Relaxed structures from a DFT study of interstitial O at the 90° Shockley partial in Ge (Fd-3m)

They can include metastable forms and reference structures, such as a clean host or a free molecule. Learned potentials proposed many of the starting structures, and made any amorphous part.

The defect in the dipole's cell (Ge576O), relaxed in r2SCAN:
577
Lattice="19.6666 -19.7399 -0.006 21.9507 19.7399 -0.0039 0 0 16.0607" pbc="T T T"
Ge 24.112 -13.558 0.041
Ge 19.512 -12.731 0.041
Ge 26.378 -12.688 0.028
Ge 12.46 -10.28 0.038
Ge 19.471 -10.27 -0.005
Ge 14.799 -9.446 0.001
Ge 32.087 6.052 0.049
Ge 27.411 9.458 -0.002
Ge 22.743 10.284 -0.006
Ge 29.752 10.29 0.035
Ge 15.834 12.708 0.029
Ge 22.71 12.746 0.04
Ge 18.103 13.572 0.042
Ge 25.022 13.567 0.05
Ge 21.949 -16.855 0.106
Ge 17.342 -16.011 0.116
Ge 17.204 -13.552 0.056
Ge 7.798 -6.946 0.058
Ge 10.13 -6.043 0.052
Ge 10.117 -3.52 0.073
Ge 33.165 -3.008 0.105
Ge 5.275 -2.87 0.117
Ge 37.004 2.884 0.145
Ge 9.043 3.029 0.114
Ge 32.108 3.532 0.058
Ge 4.55 3.729 0.103
Ge 34.42 6.958 0.054
Ge 18.004 16.024 0.101
Ge 24.919 16.028 0.097
Ge 20.275 16.865 0.106
Ge 39.632 -0.414 0.197
Ge 2.589 0.423 0.206
Ge 4.943 -0.41 0.272
Ge 37.278 0.416 0.261
Ge 32.723 -0.627 0.536
Ge 9.485 0.651 0.549
Ge 30.34 -0.65 1.474
Ge 11.859 0.668 1.491
Ge 16.436 -0.414 1.762
Ge 23.39 -0.405 1.82
Ge 18.793 0.415 1.825
Ge 25.752 0.423 1.757
Ge 29.779 -10.223 1.933
Ge 32.087 -7.085 1.926
Ge 25.231 -6.986 1.937
Ge 20.664 -6.161 1.94
Ge 27.531 -6.181 1.912
Ge 20.77 -3.699 1.897
Ge 27.587 -3.741 1.87
Ge 13.724 -3.629 1.899
Ge 29.9 -3.033 1.853
Ge 16.125 -2.863 1.891
Ge 23.103 -2.857 1.884
Ge 19.083 2.868 1.891
Ge 26.074 2.872 1.883
Ge 12.305 3.05 1.861
Ge 28.487 3.636 1.88
Ge 21.412 3.711 1.905
Ge 14.615 3.758 1.873
Ge 14.677 6.197 1.916
Ge 21.537 6.173 1.941
Ge 16.976 7.004 1.938
Ge 10.124 7.103 1.935
Ge 12.434 10.241 1.937
Ge 22.966 -12.728 2.042
Ge 15.976 -10.27 2.013
Ge 22.924 -10.273 1.994
Ge 18.305 -9.452 1.997
Ge 11.29 -9.423 2.046
Ge 25.213 -9.43 1.98
Ge 18.335 -6.987 1.952
Ge 11.303 -6.913 2.047
Ge 34.357 -6.238 2.037
Ge 13.661 -6.114 1.96
Ge 28.548 6.121 1.953
Ge 7.855 6.258 2.047
Ge 30.909 6.92 2.042
Ge 23.87 6.998 1.951
Ge 16.997 9.45 1.981
Ge 30.921 9.43 2.043
Ge 23.905 9.463 1.996
Ge 19.289 10.289 1.994
Ge 26.235 10.28 2.011
Ge 19.251 12.745 2.043
Ge 18.514 -16.846 2.126
Ge 20.797 -16.015 2.11
Ge 13.681 -13.585 2.071
Ge 20.676 -13.559 2.055
Ge 16.006 -12.743 2.054
Ge 6.586 -6.147 2.071
Ge 34.294 -3.806 2.101
Ge 6.506 -3.672 2.111
Ge 36.519 -2.881 2.111
Ge 8.825 -2.77 2.12
Ge 33.39 2.78 2.116
Ge 5.699 2.895 2.12
Ge 35.716 3.681 2.105
Ge 7.917 3.826 2.111
Ge 26.211 12.753 2.052
Ge 21.545 13.572 2.054
Ge 21.438 16.029 2.105
Ge 23.73 16.857 2.113
Ge 1.476 -0.419 2.208
Ge 40.746 0.427 2.199
Ge 36.163 -0.429 2.295
Ge 6.053 0.443 2.303
Ge 8.431 -0.326 2.487
Ge 33.78 0.338 2.478
Ge 12.921 -0.312 3.574
Ge 29.276 0.322 3.563
Ge 26.875 -0.414 3.739
Ge 15.316 0.427 3.743
Ge 19.917 -0.418 3.835
Ge 22.27 0.428 3.834
Ge 28.633 -9.441 3.943
Ge 28.632 -7.022 3.924
Ge 30.947 -6.319 3.922
Ge 24.116 -6.145 3.939
Ge 30.948 -3.917 3.887
Ge 17.277 -3.698 3.904
Ge 24.216 -3.686 3.895
Ge 19.636 -2.873 3.9
Ge 26.535 -2.86 3.87
Ge 12.553 -2.762 3.898
Ge 29.651 2.772 3.888
Ge 15.658 2.873 3.874
Ge 22.56 2.883 3.899
Ge 17.972 3.702 3.897
Ge 24.926 3.706 3.9
Ge 11.259 3.933 3.895
Ge 18.087 6.161 3.941
Ge 11.264 6.335 3.93
Ge 13.578 7.039 3.928
Ge 13.579 9.458 3.947
Ge 26.379 -12.687 4.043
Ge 19.468 -10.273 4.009
Ge 26.344 -10.253 3.991
Ge 14.797 -9.448 4.016
Ge 21.779 -9.445 3.995
Ge 14.824 -6.964 3.972
Ge 21.806 -6.984 3.952
Ge 17.177 -6.164 3.954
Ge 25.029 6.172 3.951
Ge 20.398 6.999 3.952
Ge 27.385 6.97 3.967
Ge 20.431 9.459 3.997
Ge 27.414 9.455 4.012
Ge 15.868 10.273 3.994
Ge 22.743 10.285 4.009
Ge 29.754 10.289 4.049
Ge 15.834 12.707 4.047
Ge 21.963 -16.855 4.119
Ge 17.302 -16.018 4.112
Ge 17.196 -13.557 4.067
Ge 24.115 -13.557 4.055
Ge 19.507 -12.735 4.055
Ge 12.458 -10.283 4.052
Ge 7.798 -6.947 4.073
Ge 10.13 -6.042 4.067
Ge 10.117 -3.52 4.088
Ge 33.167 -3.012 4.124
Ge 5.276 -2.871 4.133
Ge 36.943 2.88 4.128
Ge 9.042 3.029 4.131
Ge 32.096 3.528 4.087
Ge 4.559 3.73 4.118
Ge 32.082 6.05 4.064
Ge 34.415 6.953 4.068
Ge 22.71 12.747 4.055
Ge 18.102 13.573 4.057
Ge 25.022 13.568 4.065
Ge 17.999 16.026 4.116
Ge 24.92 16.028 4.111
Ge 20.271 16.867 4.121
Ge 39.629 -0.411 4.213
Ge 2.591 0.422 4.22
Ge 4.944 -0.411 4.286
Ge 37.272 0.42 4.281
Ge 32.721 -0.633 4.559
Ge 9.485 0.651 4.565
Ge 30.341 -0.656 5.497
Ge 11.859 0.668 5.507
Ge 16.436 -0.414 5.774
Ge 23.389 -0.405 5.834
Ge 18.793 0.416 5.833
Ge 25.75 0.423 5.771
Ge 29.779 -10.223 5.948
Ge 32.088 -7.087 5.942
Ge 27.53 -6.182 5.927
Ge 20.77 -3.699 5.911
Ge 27.585 -3.743 5.886
Ge 13.724 -3.629 5.912
Ge 29.898 -3.037 5.871
Ge 16.125 -2.863 5.904
Ge 23.102 -2.857 5.898
Ge 19.085 2.868 5.896
Ge 26.072 2.871 5.904
Ge 12.305 3.049 5.878
Ge 28.484 3.636 5.909
Ge 21.416 3.711 5.903
Ge 14.615 3.758 5.89
Ge 14.677 6.197 5.932
Ge 10.124 7.103 5.949
Ge 15.976 -10.27 6.027
Ge 22.923 -10.273 6.008
Ge 18.305 -9.453 6.011
Ge 25.213 -9.431 5.994
Ge 18.334 -6.987 5.966
Ge 25.23 -6.986 5.951
Ge 20.664 -6.161 5.954
Ge 13.661 -6.115 5.974
Ge 28.548 6.122 5.971
Ge 21.539 6.173 5.953
Ge 16.976 7.004 5.954
Ge 23.871 6.997 5.964
Ge 16.997 9.449 5.997
Ge 23.906 9.463 6.01
Ge 12.435 10.239 5.952
Ge 19.289 10.29 6.009
Ge 26.236 10.28 6.023
Ge 18.512 -16.847 6.116
Ge 20.797 -16.016 6.11
Ge 13.681 -13.585 6.085
Ge 20.675 -13.56 6.067
Ge 16.006 -12.743 6.068
Ge 22.966 -12.729 6.055
Ge 11.291 -9.423 6.061
Ge 11.303 -6.913 6.062
Ge 34.357 -6.237 6.055
Ge 6.587 -6.147 6.086
Ge 34.292 -3.804 6.124
Ge 6.507 -3.672 6.126
Ge 36.518 -2.881 6.13
Ge 8.825 -2.77 6.136
Ge 33.388 2.781 6.14
Ge 5.699 2.895 6.137
Ge 35.714 3.68 6.123
Ge 7.917 3.826 6.128
Ge 7.855 6.257 6.062
Ge 30.909 6.92 6.059
Ge 30.921 9.43 6.059
Ge 19.251 12.745 6.058
Ge 26.212 12.753 6.065
Ge 21.545 13.572 6.068
Ge 21.438 16.029 6.119
Ge 23.73 16.857 6.127
Ge 1.476 -0.419 6.221
Ge 40.747 0.428 6.212
Ge 36.159 -0.429 6.315
Ge 6.053 0.443 6.318
Ge 8.431 -0.326 6.503
Ge 33.774 0.337 6.502
Ge 12.923 -0.312 7.589
Ge 29.265 0.314 7.581
Ge 19.908 -0.42 7.846
Ge 26.863 -0.419 7.756
Ge 15.32 0.426 7.758
Ge 22.255 0.426 7.841
Ge 28.632 -7.025 7.938
Ge 30.948 -6.322 7.937
Ge 30.947 -3.921 7.904
Ge 17.274 -3.699 7.917
Ge 24.212 -3.689 7.91
Ge 19.631 -2.874 7.912
Ge 26.53 -2.865 7.885
Ge 12.555 -2.762 7.912
Ge 29.652 2.762 7.911
Ge 15.664 2.872 7.888
Ge 22.537 2.881 7.904
Ge 17.981 3.7 7.91
Ge 24.89 3.705 7.901
Ge 11.259 3.934 7.911
Ge 11.264 6.336 7.946
Ge 13.578 7.04 7.944
Ge 19.47 -10.271 8.023
Ge 26.343 -10.255 8.005
Ge 14.799 -9.447 8.03
Ge 21.78 -9.444 8.01
Ge 28.632 -9.443 7.957
Ge 14.824 -6.963 7.986
Ge 21.805 -6.985 7.967
Ge 17.176 -6.164 7.968
Ge 24.115 -6.147 7.954
Ge 18.088 6.159 7.955
Ge 25.025 6.171 7.966
Ge 20.399 6.997 7.965
Ge 27.383 6.974 7.98
Ge 13.579 9.459 7.963
Ge 20.432 9.458 8.011
Ge 27.412 9.458 8.026
Ge 15.868 10.273 8.011
Ge 22.743 10.285 8.023
Ge 21.949 -16.855 8.132
Ge 17.338 -16.013 8.111
Ge 17.202 -13.554 8.079
Ge 24.112 -13.558 8.07
Ge 19.511 -12.732 8.068
Ge 26.378 -12.688 8.057
Ge 12.46 -10.281 8.068
Ge 7.798 -6.947 8.088
Ge 10.13 -6.043 8.082
Ge 10.117 -3.52 8.104
Ge 33.161 -3.002 8.145
Ge 5.276 -2.87 8.147
Ge 36.999 2.881 8.114
Ge 9.043 3.029 8.147
Ge 32.104 3.533 8.117
Ge 4.55 3.729 8.132
Ge 32.088 6.052 8.078
Ge 34.421 6.956 8.084
Ge 29.753 10.289 8.065
Ge 15.834 12.708 8.063
Ge 22.71 12.746 8.069
Ge 18.103 13.573 8.073
Ge 25.022 13.567 8.079
Ge 18.002 16.026 8.131
Ge 24.92 16.028 8.126
Ge 20.274 16.866 8.135
Ge 39.633 -0.413 8.227
Ge 2.589 0.423 8.235
Ge 4.943 -0.41 8.301
Ge 37.282 0.419 8.294
Ge 32.707 -0.623 8.589
Ge 9.486 0.651 8.581
Ge 30.307 -0.664 9.524
Ge 11.86 0.668 9.522
Ge 16.438 -0.414 9.79
Ge 23.365 -0.409 9.842
Ge 25.718 0.411 9.781
Ge 27.527 -6.19 9.94
Ge 27.577 -3.753 9.901
Ge 20.763 -3.701 9.924
Ge 13.725 -3.629 9.928
Ge 29.892 -3.049 9.886
Ge 16.127 -2.863 9.919
Ge 23.092 -2.863 9.911
Ge 18.796 0.415 9.851
Ge 19.087 2.867 9.914
Ge 26.019 2.865 9.899
Ge 12.307 3.049 9.893
Ge 28.403 3.643 9.872
Ge 21.418 3.71 9.923
Ge 14.618 3.757 9.904
Ge 14.678 6.196 9.946
Ge 15.982 -10.263 10.042
Ge 22.921 -10.276 10.023
Ge 29.778 -10.222 9.964
Ge 18.309 -9.449 10.026
Ge 25.211 -9.435 10.008
Ge 32.088 -7.084 9.959
Ge 18.334 -6.986 9.981
Ge 25.226 -6.992 9.966
Ge 20.662 -6.163 9.969
Ge 13.662 -6.115 9.989
Ge 28.54 6.124 9.985
Ge 21.537 6.172 9.968
Ge 16.977 7.002 9.969
Ge 23.868 6.997 9.978
Ge 10.124 7.104 9.965
Ge 16.998 9.448 10.012
Ge 23.905 9.463 10.025
Ge 12.434 10.241 9.969
Ge 19.29 10.288 10.024
Ge 26.234 10.281 10.038
Ge 18.503 -16.847 10.14
Ge 20.789 -16.017 10.132
Ge 13.698 -13.574 10.097
Ge 20.673 -13.561 10.083
Ge 16.018 -12.734 10.082
Ge 22.964 -12.731 10.071
Ge 11.291 -9.425 10.077
Ge 11.303 -6.914 10.078
Ge 34.357 -6.234 10.07
Ge 6.586 -6.147 10.101
Ge 34.293 -3.8 10.14
Ge 6.506 -3.672 10.141
Ge 36.521 -2.88 10.143
Ge 33.527 2.8 10.097
Ge 35.81 3.696 10.101
Ge 7.914 3.826 10.142
Ge 7.854 6.258 10.077
Ge 30.91 6.916 10.072
Ge 30.919 9.427 10.075
Ge 19.252 12.744 10.073
Ge 26.211 12.754 10.081
Ge 21.545 13.572 10.084
Ge 21.439 16.029 10.134
Ge 23.73 16.857 10.142
Ge 8.825 -2.769 10.151
Ge 1.476 -0.418 10.237
Ge 40.747 0.429 10.228
Ge 5.694 2.896 10.151
Ge 36.165 -0.428 10.327
Ge 6.052 0.443 10.333
Ge 8.431 -0.326 10.517
Ge 33.792 0.356 10.509
Ge 12.924 -0.312 11.604
Ge 29.103 0.193 11.591
Ge 26.759 -0.506 11.77
Ge 15.32 0.426 11.774
Ge 30.951 -3.913 11.922
Ge 17.277 -3.696 11.934
Ge 24.175 -3.723 11.925
Ge 19.635 -2.873 11.93
Ge 26.482 -2.928 11.902
Ge 12.555 -2.762 11.928
Ge 19.912 -0.419 11.866
Ge 22.262 0.425 11.865
Ge 29.259 2.615 11.919
Ge 15.665 2.872 11.903
Ge 22.543 2.88 11.928
Ge 17.981 3.699 11.927
Ge 24.898 3.706 11.929
Ge 11.259 3.934 11.925
Ge 19.466 -10.277 12.039
Ge 26.343 -10.253 12.021
Ge 21.774 -9.454 12.026
Ge 14.809 -9.437 12.046
Ge 28.632 -9.44 11.973
Ge 14.829 -6.956 12.002
Ge 21.793 -6.999 11.982
Ge 28.632 -7.022 11.955
Ge 30.947 -6.315 11.954
Ge 17.18 -6.16 11.984
Ge 24.098 -6.171 11.969
Ge 18.088 6.158 11.971
Ge 25.02 6.172 11.981
Ge 11.264 6.336 11.96
Ge 13.578 7.039 11.959
Ge 20.399 6.997 11.982
Ge 27.374 6.974 11.995
Ge 13.58 9.458 11.978
Ge 20.432 9.457 12.026
Ge 27.41 9.458 12.041
Ge 15.868 10.272 12.025
Ge 22.743 10.284 12.038
Ge 21.949 -16.855 12.149
Ge 17.322 -16.017 12.143
Ge 17.2 -13.556 12.097
Ge 24.112 -13.558 12.086
Ge 19.509 -12.736 12.085
Ge 26.377 -12.687 12.073
Ge 12.474 -10.267 12.084
Ge 7.798 -6.947 12.103
Ge 10.13 -6.043 12.097
Ge 10.117 -3.52 12.119
O 31.033 2.579 12.121
Ge 32.486 3.618 12.149
Ge 4.55 3.729 12.148
Ge 32.111 6.094 12.1
Ge 34.444 6.976 12.1
Ge 29.751 10.288 12.08
Ge 15.835 12.707 12.076
Ge 22.71 12.746 12.085
Ge 18.103 13.572 12.087
Ge 25.022 13.567 12.095
Ge 18.004 16.025 12.144
Ge 24.92 16.028 12.142
Ge 33.162 -2.984 12.155
Ge 5.276 -2.87 12.163
Ge 39.633 -0.411 12.243
Ge 36.974 2.884 12.162
Ge 9.042 3.029 12.161
Ge 20.275 16.867 12.151
Ge 4.943 -0.41 12.317
Ge 2.589 0.423 12.251
Ge 37.281 0.421 12.31
Ge 32.693 -0.598 12.574
Ge 9.486 0.651 12.596
Ge 30.315 -0.64 13.51
Ge 11.86 0.668 13.537
Ge 16.438 -0.414 13.807
Ge 25.719 0.409 13.81
Ge 20.763 -3.701 13.944
Ge 27.582 -3.749 13.918
Ge 13.725 -3.63 13.944
Ge 29.894 -3.025 13.899
Ge 16.126 -2.863 13.936
Ge 23.092 -2.864 13.932
Ge 23.367 -0.411 13.872
Ge 18.796 0.415 13.869
Ge 19.088 2.867 13.931
Ge 12.307 3.049 13.907
Ge 21.418 3.71 13.943
Ge 14.618 3.757 13.92
Ge 22.922 -10.275 14.039
Ge 29.778 -10.222 13.978
Ge 18.311 -9.448 14.043
Ge 25.212 -9.433 14.025
Ge 32.087 -7.085 13.973
Ge 18.335 -6.985 13.998
Ge 25.228 -6.99 13.983
Ge 20.662 -6.162 13.986
Ge 27.529 -6.186 13.96
Ge 13.661 -6.115 14.005
Ge 26 2.865 13.954
Ge 28.377 3.642 13.978
Ge 28.531 6.124 13.998
Ge 14.678 6.197 13.962
Ge 21.537 6.172 13.985
Ge 16.977 7.002 13.984
Ge 23.868 6.997 13.996
Ge 10.123 7.103 13.98
Ge 16.998 9.448 14.027
Ge 23.905 9.463 14.041
Ge 12.434 10.24 13.983
Ge 19.29 10.288 14.04
Ge 20.79 -16.017 14.149
Ge 13.703 -13.567 14.123
Ge 20.673 -13.561 14.1
Ge 16.022 -12.73 14.1
Ge 22.965 -12.73 14.087
Ge 15.984 -10.261 14.059
Ge 11.29 -9.425 14.091
Ge 11.302 -6.915 14.092
Ge 34.356 -6.234 14.081
Ge 6.586 -6.147 14.116
Ge 34.294 -3.8 14.144
Ge 7.854 6.258 14.092
Ge 30.902 6.917 14.094
Ge 30.916 9.428 14.089
Ge 26.235 10.28 14.055
Ge 19.252 12.744 14.088
Ge 26.211 12.753 14.096
Ge 21.545 13.572 14.099
Ge 21.439 16.028 14.15
Ge 18.503 -16.846 14.163
Ge 6.506 -3.672 14.156
Ge 36.524 -2.885 14.158
Ge 8.825 -2.77 14.166
Ge 40.747 0.428 14.245
Ge 33.545 2.808 14.237
Ge 5.694 2.896 14.167
Ge 35.821 3.706 14.197
Ge 7.914 3.826 14.157
Ge 23.73 16.857 14.158
Ge 1.476 -0.418 14.253
Ge 36.163 -0.436 14.337
Ge 6.052 0.443 14.348
Ge 8.431 -0.326 14.532
Ge 33.788 0.341 14.514
Ge 12.923 -0.311 15.62
Ge 29.264 0.32 15.602
Ge 26.865 -0.418 15.783
Ge 15.32 0.426 15.79
Ge 30.945 -3.914 15.929
Ge 24.213 -3.688 15.941
Ge 19.631 -2.874 15.948
Ge 26.531 -2.864 15.915
Ge 12.555 -2.762 15.943
Ge 19.909 -0.42 15.885
Ge 22.257 0.425 15.887
Ge 29.651 2.766 15.915
Ge 15.664 2.872 15.919
Ge 17.981 3.7 15.944
Ge 11.259 3.934 15.939
Ge 26.343 -10.254 16.037
Ge 21.781 -9.444 16.042
Ge 28.632 -9.442 15.989
Ge 14.824 -6.963 16.018
Ge 21.806 -6.984 15.998
Ge 28.632 -7.024 15.971
Ge 30.946 -6.317 15.967
Ge 17.176 -6.164 16
Ge 24.115 -6.146 15.985
Ge 17.274 -3.698 15.951
Ge 22.532 2.881 15.956
Ge 24.881 3.705 15.967
Ge 18.088 6.159 15.987
Ge 25.022 6.172 15.998
Ge 11.264 6.336 15.975
Ge 13.578 7.039 15.973
Ge 20.399 6.998 15.998
Ge 27.38 6.973 16.015
Ge 13.579 9.458 15.993
Ge 20.432 9.458 16.042
Ge 15.868 10.273 16.039
